Calculated properties

a free-standing (001) film of 12 cation layers cut from monoclinic (P21/c) HfO2, bare by one-shot HSE06 on r2SCAN+rVV10 orbitals and geometries (remark: not checked against measurements; the k-mesh can miss a band edge) → average bulk-based EA of the two surfaces 2.72 eV
unsupported (001) nanosheet comprising 6 cationic layers of m-ZrO2 (P21/c), NH3 uptake: 2 per 27 Å² per face by HSE06 on r2SCAN+rVV10 geometries (remark: not checked against measurements; sensitive to the arrangement of H; the k-mesh can miss a band edge) → average bulk-based EA of the two surfaces 0.10 eV
a free-standing (010) film of 8 cation layers cut from polar orthorhombic (Pca21) Hf0.5Zr0.5O2, polar axis c, Hf and Zr in alternate planes, with 2 × (O replaced by 2 F) on each face per 27 Å² cell by one-shot HSE06 on r2SCAN+rVV10 orbitals and geometries (remark: not checked against measurements; the k-mesh can miss a band edge) → average bulk-based EA of the two surfaces 2.77 eV